DFT results

compound; method; Ga-Br bond length to the leaving ligand in the reactant [Å]; total Wiberg-Mayer bond order to the dissociating ligand; relaxed force constant of the dissociating bond [N/m]; sum of Bader atomic charges over the leaving ligand in the reactant [e]; electronic dissociation energy to unrelaxed fragments [kJ mol⁻¹]
the gas-phase reaction GaBr3 → GaBr2 + Br; PBE0-D3(BJ); 2.251; 1.05; 221; -0.47; 353